bare Rh(111), ordered monolayer of the phosphonic acid C6H7O3P (R-PO(OH)2 → RPO3H* + ½ H2, R = phenyl), 4.02 molecules per nm², 2 per cell / r2SCAN+rVV10 on rev-vdW-DF2 geometries (remark: this kind of calculation missed its lab check; such changes were mostly too negative) / work-function modification Δϕ due to the coating: -1.65 eV
gas-phase dissociation Co(CO)2(NO)(NMe3)⁻ (in loosely held pieces) → Co(CO)2(NMe3)⁻ + NO / ωB97M-V//ωB97X-D3(BJ) (remark: not checked against measurements; the double hybrid and the other functionals disagree; spin-contaminated) / dissociation energy at 0 K: 2.16 eV
tetragonal (P42/nmc) HfO2 with La on 6.25% of the cation sites and compensating vacancies on 1.56% of the O sites, clamped to the polar phase's (111) plane at 0% biaxial strain, in its own lowest orientation, one quasi-random Hf30La2O63 cell / r²SCAN (remark: the same calculation in r2SCAN+rVV10 missed its lab check; the tetragonal cell is distorted, and is tetragonal only on average) / energy above the polar Pca2_1 film: 31.2 meV per formula unit
α-cristobalite SiO2(101) surface with 4.9 single silanol groups per nm², band of the antisymmetric Ru-C stretch of CH bonded to two C and Ru (mixed with the skeletal bend at CH bonded to two C and Ru; one mode per cell) at the reacting site before the step O-Ru(C5H5)* + H2O → O-Ru(OH)* + CpH (earlier: RuCp2 binds at O-H and loses Cp as CpH), simulation cell of 1.6 nm² / GGA-PBEsol (remark: not checked against measurements) / integrated IR absorption intensity per cell, polarised along the surface normal: 0.9 km/mol
tungsten carbide (WC) (#187), vacancy-assisted Fe migration, C-site substitutional–vacancy pair, vacancy also on the C site / r²SCAN (remark: not checked against measurements) / solute–vacancy binding energy (positive = attractive): 1.44 eV
CHOH adsorbed on Ru(10-15) precovered with 1.8 (EtCp) per nm², 1.69 nm² cell / rev-vdW-DF2 (remark: this method missed its lab check on clean surfaces) / E_f [CH4(g)/H2O(g)/H2(g) reference]: 0.80 eV
zinc-blende ZnS(110), with one H2S for each top Zn, a third of them split into SH and H, band of the less bonded S-H stretch of hydrogen-bonded SH2 bonded to Zn (one mode per cell) at the reacting site before the step S-H* + HfCl4 → S-HfCl3* + HCl, 1.2 nm² cell / r2SCAN+rVV10 (remark: rough for a hydrogen-bonded group) / Morse-corrected vibrational frequency: 2285 cm-1
2H-tungsten diselenide, Nb at the W position next to O at the Se position, 2H polytype, at the measured lattice, charge -1, atom: Nb with 1 O at 2.11 Å and 5 Se at 2.56 to 2.58 Å, part of the defect / r2SCAN ΔSCF (remark: such values missed their lab check, which had only other elements) / Nb 3d binding energy minus that of niobium substituting for tungsten in charge state -1: 0.27 eV / Nb 3d initial-state CLS vs. Nb_W (q = -1): 0.26 eV / final-state contribution to the Nb 3d core-level shift relative to Nb on the W site in charge state -1: 0.01 eV
product complex of the gas-phase silylation Ti(N(CH3)2)2Cl2 + Si2H6 → Ti(N(CH3)2)(SiH3)Cl2 + SiH3N(CH3)2, singlet state / PW6B95-D3(BJ)//ωB97X-D3(BJ) (remark: not checked against measurements) / relative enthalpy at 298 K (vs. separated reactants): 16.9 kJ mol⁻¹
baddeleyite (zirconium dioxide), F at the O position next to Y at the Zr position, charge +1, spin 1/2, on the O site with 3 Zr at a mean 2.09 Å, about C1 symmetry, nucleus: O with 2 Zr at 2.16 to 2.18 Å and 1 Y at 2.40 Å, with the most spin / PBEsol on HSE06 geometries / ¹⁷O hyperfine coupling (Axx + Ayy + Azz)/3: -17.7 MHz / anisotropic ¹⁷O hyperfine coupling constant b (A∥ = a + 2b): -71.0 MHz / oxygen-17 quadrupole coupling constant (QCC): -8.10 MHz / atomic spin population (Voronoi partitioning): 0.492 electrons
rutile tin dioxide, Cd at the Sn position, spin state with total moment 2 μB for defect charge 0 and 1 μB for defect charge -1 / r²SCAN (remark: this method missed its lab check) / acceptor level (0/-) above Ev: 0.39 eV / acceptor level (0/-) below Ec: 1.39 eV
a free-standing (-111) film of 6 cation layers cut from monoclinic (P21/c) HfO2, bare, doped with 2 Gd for Hf and 1 O vacancy per 44 Å² cell, dopants in the second cation layer / r2SCAN+rVV10 (remark: not checked against measurements; includes a move of the O vacancy to the surface) / doping reaction energy (reactant: bixbyite Gd2O3, by-product: monoclinic HfO2): 0.282 eV per Gd / change in the vacuum level difference across the slab relative to the undoped slab (surface closer to the dopants minus surface farther away): -0.32 eV